Calculated properties

| Crystal | Space group | Case | Functional | Result |
|---|---|---|---|---|
| triclinic ZnAl<sub>2</sub>TeSe<sub>3</sub> | P1, #1 | n-type carriers | r²SCAN + SOC | maximum power factor per unit relaxation time (PF/τ) for Seebeck magnitudes ≥ 100 μV/K at 300 K 2.7 ×10¹⁰ W/(m K² s); maximum power factor per unit relaxation time (PF/τ) for Seebeck magnitudes ≥ 100 μV/K at 600 K 17 ×10¹⁰ W/(m K² s) |
| orthorhombic V<sub>2</sub>O<sub>3</sub>F | Amm2, #38 | - | r²SCAN+U | phonon cutoff frequency 739 cm⁻¹; highest LO phonon frequency at Γ 737 cm⁻¹; DOS-weighted average phonon frequency ω<sub>av</sub> 376 cm⁻¹; Θ<sub>D</sub> from the first moment of the phonon DOS 722 K; width of the widest forbidden frequency range between phonon bands 0 cm⁻¹; vibrational energy at 0 K 70.0 meV per atom |